[LDA] rock salt GaN with Ca on 25% of the cation sites and Ta on 12.5% of the cation sites, stress-free, one quasi-random Ga30Ca12Ta6N48 cell (remark: the same calculation in r2SCAN+rVV10 missed its lab check): energy relative to the wurtzite phase = 237.4 meV per formula unit